Simulation summary

PBEsol gives CuCaP (space group Amm2, orthorhombic) (remark: doubtful: it relaxed to a cell whose proportions differ from the given one's by over 8%) a density of states within about 0.4 eV of the Fermi energy of 0.263 states/eV per atom. PBEsol predicts that Ta6O (space group C2/m, monoclinic) (at 6 GPa) has a density of states within about 0.4 eV of the Fermi energy of 0.652 states/eV per atom. PBEsol predicts that Ni3Pt4Co3Mn2 (space group P2/m, monoclinic) (+3% biaxial strain in the (001) plane) has a density of states within about 0.4 eV of the Fermi energy of 1.327 states/eV per atom, a spin polarization ratio near the Fermi energy of -23.02 %, a largest atomic spin magnetic moment of 3.279 μB, a strain energy per atom of 13.88 meV per atom and an average in-plane stress (tensile positive) of 5.288 GPa. HSE06 gives Sn4SbAs2 (space group Ama2) a density of states within about 0.4 eV of the Fermi energy of 0.340 states/eV per atom. r2SCAN gives WNb3Si2C6 (space group P3m1, trigonal) (+1.5% shear strain between [11-20] and [0001]) (remark: doubtful: the average over energy may be far from the value at the Fermi level itself, and can even change the other way) a density of states within about 0.4 eV of the Fermi energy of 0.402 states/eV per atom. HSEsol+SOC gives TaNbB4 (space group Pmmm) (remark: doubtful) a density of states within about 0.4 eV of the Fermi energy of 0.270 states/eV per atom. optB86b-vdW predicts that WMo2TiSe8 (space group P3m1) (+3.6% uniaxial strain along [11-20], other dimensions held) has a density of states within about 0.4 eV of the Fermi energy of 0.183 states/eV per atom. PBEsol+SOC gives GaCr (space group Pm-3m, cubic) (+1.6% uniaxial strain along [111]) a density of states within about 0.4 eV of the Fermi energy of 0.888 states/eV per atom, a largest atomic spin magnetic moment of 2.922 μB and a magnitude of the largest atomic orbital magnetic moment of 0.008 μB. HSEsol gives Pt2CoPdNi4Si4 (space group Pmm2) a density of states within about 0.4 eV of the Fermi energy of 0.210 states/eV per atom. r2SCAN gives Pd4Ni2Co6Fe3 (space group Cm, monoclinic) (Cm order with 67% unlike pairs) a density of states within about 0.4 eV of the Fermi energy of 0.898 states/eV per atom, a spin polarization ratio near the Fermi energy of -70.30 % and a largest atomic spin magnetic moment of 3.042 μB. PBEsol predicts that Zr4NO (space group I41md, tetragonal) has a density of states within about 0.4 eV of the Fermi energy of 0.492 states/eV per atom. PBEsol predicts that Al7NiNb2Ti2 (space group Imm2, orthorhombic) has a density of states within about 0.4 eV of the Fermi energy of 0.581 states/eV per atom. r2SCAN predicts that In2Zr3S6 (space group C2/m, monoclinic) (-1.5% biaxial strain in the (010) plane) has a density of states within about 0.4 eV of the Fermi energy of 0.375 states/eV per atom, a strain energy per atom of 3.398 meV per atom and an average in-plane stress (tensile positive) of -1.483 GPa. TASK gives InPd2Pt3 (space group Fddd, orthorhombic) (-2% biaxial strain in the (001) plane) a density of states within about 0.4 eV of the Fermi energy of 0.763 states/eV per atom. MS-B86bl gives Mn4V3Ti (space group Fmmm, orthorhombic) a density of states within about 0.4 eV of the Fermi energy of 0.491 states/eV per atom, a spin polarization ratio near the Fermi energy of -23.84 % and a largest atomic spin magnetic moment of 0.379 μB. r2SCAN gives Hf3TiRh4Si4 (space group Cm) a density of states within about 0.4 eV of the Fermi energy of 0.606 states/eV per atom and a configurational energy (Pm ordering taken as zero) of 0.901 meV per atom.